Calculated properties

NiF3 (space group Pm-3m), on the lattice of TiF3 by r2SCAN => D(E) averaged from about 0.2 eV below to about 0.2 eV above E<sub>F</sub> 1.274 states/eV per atom, ⟨v<sub>F</sub>⟩ 1.315 10⁵ m/s, spin polarization ratio near the Fermi energy -71.12 %, largest atomic spin magnetic moment 1.411 Bohr magnetons, Poisson's ratio from the Hill-averaged bulk and shear moduli 0.029, aggregate compressional wave velocity V<sub>P</sub> 5.051 km/s
GaMnZr<sub>2</sub>Hf<sub>3</sub>Sb<sub>2</sub> (space group Amm2), AFM, alternating (100) planes by r2SCAN => magnetic moment per atom 0.00 Bohr magnetons per atom
Pb<sub>5</sub>STe<sub>4</sub> (space group R-3m) by r2SCAN => theoretical bandgap energy 0.94 eV
BiYRb<sub>2</sub>S<sub>4</sub> (space group P2/m) by r2SCAN => average volume per atom 28.1 Å3/atom